Compound	Space group	Theory	Computed electronic band gap Eg with SOC included [eV]
Ca2Pt6Ge	C2/m	DFT-r2SCAN	0.00
Pd4Cu3Bi	P4/mmm, tetragonal	DFT-HSE06	0.00